First-principles data

ZrIn₂F₆ [C2/m], uniaxial [100] strain of +2%; HSE; theoretical E_g^dir: 3.951 eV
ordered Ga₀.₂Al₀.₈As [I-4m2]; r2SCAN0; theoretical E_g^dir: 2.984 eV
ordered Cs₀.₅Rb₀.₅SrBi [P4mm]; HSE; theoretical E_g^dir: 1.292 eV
B1 calcium telluride, -3.6% isotropic strain within the (001) plane; GLLB-SC; theoretical E_g^dir: 3.656 eV